Computed values

[harmonic transition-state theory on optB88-vdW//rev-vdW-DF2] dissociation of adsorbed CH3C(CH2)NH into adsorbed CH3C(CH2)N and H on the Ni/Si-terminated NiSi(111) surface (remark: the same calculation in rev-vdW-DF2 missed its lab check on barriers): base-10 logarithm of the forward reaction rate constant in s⁻¹ at 200 °C = -0.7, base-10 logarithm of the forward reaction rate constant in s⁻¹ at 300 °C = 1.7, base-10 logarithm of the forward reaction rate constant in s⁻¹ at 400 °C = 3.4, lg(k_rev/s⁻¹) at 300 °C, site-normalised, unit coverages = -0.4
[harmonic transition-state theory on rev-vdW-DF2] the reaction CH3C(CH3)NH* → CH3C(CH3)N* + H* on Mo(111) (remark: this method missed its lab check on barriers): base-10 logarithm of the forward reaction rate constant in s⁻¹ at 200 °C = 4.6, base-10 logarithm of the forward reaction rate constant in s⁻¹ at 300 °C = 6.2, base-10 logarithm of the forward reaction rate constant in s⁻¹ at 400 °C = 7.3, lg(k_rev/s⁻¹) at 300 °C, site-normalised, unit coverages = 1.1, reactive sticking coefficient at 300 °C (log10) = 0.0
[harmonic transition-state theory on rev-vdW-DF2] reaction cyclo[C(CH2CH3)CH2CH2CHCH]* → EtCpH* + H* on Ir(111), EtCpH: 1-ethylcyclopentadiene (remark: this method missed its lab check on barriers): base-10 logarithm of the forward reaction rate constant in s⁻¹ at 200 °C = 10.1, base-10 logarithm of the forward reaction rate constant in s⁻¹ at 300 °C = 10.6, base-10 logarithm of the forward reaction rate constant in s⁻¹ at 400 °C = 10.9, lg(k_rev/s⁻¹) at 300 °C, site-normalised, unit coverages = 5.8
[harmonic transition-state theory on RPBE//rev-vdW-DF2] the reaction RhCl(PF3)2* + H* → Rh(PF3)2* + HCl* on Rh(111) (remark: probably too high; only an estimate, as no saddle converged): log₁₀(k_1/s⁻¹), forward step, per site with θ = 1 for each adsorbed reactant, T = 200 °C = 4.2, log₁₀(k_1/s⁻¹), forward step, per site with θ = 1 for each adsorbed reactant, T = 300 °C = 6.2, log₁₀(k_1/s⁻¹), forward step, per site with θ = 1 for each adsorbed reactant, T = 400 °C = 7.7, lg(k_rev/s⁻¹) at 300 °C, site-normalised, unit coverages = 13.0
[harmonic transition-state theory on RPBE//rev-vdW-DF2] AlCl* → Al* + Cl* on Co(0001): base-10 logarithm of the forward reaction rate constant in s⁻¹ at 200 °C = 0.8, base-10 logarithm of the forward reaction rate constant in s⁻¹ at 300 °C = 2.8, base-10 logarithm of the forward reaction rate constant in s⁻¹ at 400 °C = 4.2, lg(k_rev/s⁻¹) at 300 °C, site-normalised, unit coverages = 11.6, reactive sticking coefficient at 300 °C (log10) = 0.0
[harmonic transition-state theory on optB88-vdW//rev-vdW-DF2] O2* → 2 O* on the Si-terminated (110) surface of Mo5Si3 (remark: the same calculation in rev-vdW-DF2 missed its lab check on barriers; it probably has a faster way to split): base-10 logarithm of the forward reaction rate constant in s⁻¹ at 200 °C = 13.0, base-10 logarithm of the forward reaction rate constant in s⁻¹ at 300 °C = 13.1, base-10 logarithm of the forward reaction rate constant in s⁻¹ at 400 °C = 13.1, lg(k_rev/s⁻¹) at 300 °C, site-normalised, unit coverages = -25.3, reactive sticking coefficient at 300 °C (log10) = 0.0
[harmonic transition-state theory on rev-vdW-DF2] the reaction HI* + O* → OH* + I* on Si-terminated NbSi2(10-12) (remark: this method missed its lab check on barriers; the surface itself rearranges): log₁₀(k_1/s⁻¹), forward step, per site with θ = 1 for each adsorbed reactant, T = 200 °C = 12.0, log₁₀(k_1/s⁻¹), forward step, per site with θ = 1 for each adsorbed reactant, T = 300 °C = 12.0, log₁₀(k_1/s⁻¹), forward step, per site with θ = 1 for each adsorbed reactant, T = 400 °C = 12.1, lg(k_rev/s⁻¹) at 300 °C, site-normalised, unit coverages = 3.8
[harmonic transition-state theory on r²SCAN+rVV10//rev-vdW-DF2] elementary step CH2C(CH)CH2* → CH2CCH2* + CH* on IrAl(110) with mixed Al/Ir termination (remark: the same calculation in rev-vdW-DF2 missed its lab check on barriers): base-10 logarithm of the forward reaction rate constant in s⁻¹ at 200 °C = 7.6, base-10 logarithm of the forward reaction rate constant in s⁻¹ at 300 °C = 8.7, base-10 logarithm of the forward reaction rate constant in s⁻¹ at 400 °C = 9.4, lg(k_rev/s⁻¹) at 300 °C, site-normalised, unit coverages = 9.3
[harmonic transition-state theory on RPBE//rev-vdW-DF2] reaction Sc(C2H5)Cp2* → Sc(C2H4)Cp2* + H* on Al/Sc-terminated Al3Sc(111): base-10 logarithm of the forward reaction rate constant in s⁻¹ at 200 °C = 9.2, base-10 logarithm of the forward reaction rate constant in s⁻¹ at 300 °C = 10.1, base-10 logarithm of the forward reaction rate constant in s⁻¹ at 400 °C = 10.7, lg(k_rev/s⁻¹) at 300 °C, site-normalised, unit coverages = 3.9
[harmonic transition-state theory on RPBE//rev-vdW-DF2] splitting of surface-bound Mo(NH2)(PF3)3 into surface-bound Mo(NH)(PF3)3 and one hydrogen adatom on the (001) face of beta-Mo2N terminated by molybdenum and nitrogen: base-10 logarithm of the forward reaction rate constant in s⁻¹ at 200 °C = -0.7, base-10 logarithm of the forward reaction rate constant in s⁻¹ at 300 °C = 1.7, base-10 logarithm of the forward reaction rate constant in s⁻¹ at 400 °C = 3.4, lg(k_rev/s⁻¹) at 300 °C, site-normalised, unit coverages = 3.6
[harmonic transition-state theory on r²SCAN+rVV10//rev-vdW-DF2] reaction Ru(acac)2(CO)2* → Ru(acac)2(CO)* + CO* on Ru(0001) precovered with 7.5 H per nm², 1.59 nm² cell, acac: acetylacetonate (remark: the same calculation in rev-vdW-DF2 missed its lab check on clean surfaces' barriers; may be too fast, as any rise to the separated fragments isn't counted): base-10 logarithm of the forward reaction rate constant in s⁻¹ at 200 °C = 11.1, base-10 logarithm of the forward reaction rate constant in s⁻¹ at 300 °C = 11.5, base-10 logarithm of the forward reaction rate constant in s⁻¹ at 400 °C = 11.7
[harmonic transition-state theory on rev-vdW-DF2] elementary step CH3OH* + * → CH2OH* + H* on TaSi2(10-12) with Si termination (remark: this method missed its lab check on barriers): base-10 logarithm of the forward reaction rate constant in s⁻¹ at 200 °C = 0.3, base-10 logarithm of the forward reaction rate constant in s⁻¹ at 300 °C = 2.5, base-10 logarithm of the forward reaction rate constant in s⁻¹ at 400 °C = 4.0, lg(k_rev/s⁻¹) at 300 °C, site-normalised, unit coverages = -0.2, reactive sticking coefficient at 300 °C (log10) = -9.2
[harmonic transition-state theory on optB88-vdW//rev-vdW-DF2] reaction W(C6H6)* → W(cyclo[CCHCHCHCHCH])* + H* on Si-terminated tetragonal WSi2(112) (remark: the same calculation in rev-vdW-DF2 missed its lab check on barriers): base-10 logarithm of the forward reaction rate constant in s⁻¹ at 200 °C = -4.3, base-10 logarithm of the forward reaction rate constant in s⁻¹ at 300 °C = -1.2, base-10 logarithm of the forward reaction rate constant in s⁻¹ at 400 °C = 0.9, lg(k_rev/s⁻¹) at 300 °C, site-normalised, unit coverages = -4.1
[harmonic transition-state theory on optB88-vdW//rev-vdW-DF2] reaction C2H6* → 2 CH3* on Al-terminated θ-CuAl2(001) (remark: the same calculation in rev-vdW-DF2 missed its lab check on barriers): base-10 logarithm of the forward reaction rate constant in s⁻¹ at 200 °C = -16.2, base-10 logarithm of the forward reaction rate constant in s⁻¹ at 300 °C = -11.2, base-10 logarithm of the forward reaction rate constant in s⁻¹ at 400 °C = -7.8, lg(k_rev/s⁻¹) at 300 °C, site-normalised, unit coverages = -14.0, reactive sticking coefficient at 300 °C (log10) = -22.8
[harmonic transition-state theory on r²SCAN+rVV10//rev-vdW-DF2] the reaction Al(C2H5)* + H* → Al* + C2H6* on Al-terminated RuAl(100) (remark: the same calculation in rev-vdW-DF2 missed its lab check on barriers; a lower minimum lies just before the saddle): log₁₀(k_1/s⁻¹), forward step, per site with θ = 1 for each adsorbed reactant, T = 200 °C = -0.7, log₁₀(k_1/s⁻¹), forward step, per site with θ = 1 for each adsorbed reactant, T = 300 °C = 1.8, log₁₀(k_1/s⁻¹), forward step, per site with θ = 1 for each adsorbed reactant, T = 400 °C = 3.5
[harmonic transition-state theory on RPBE//rev-vdW-DF2] surface reaction SiHCl_ads → SiH_ads + Cl_ads on single-crystal Ni(111): base-10 logarithm of the forward reaction rate constant in s⁻¹ at 200 °C = 10.2, base-10 logarithm of the forward reaction rate constant in s⁻¹ at 300 °C = 10.6, base-10 logarithm of the forward reaction rate constant in s⁻¹ at 400 °C = 10.8, lg(k_rev/s⁻¹) at 300 °C, site-normalised, unit coverages = 8.6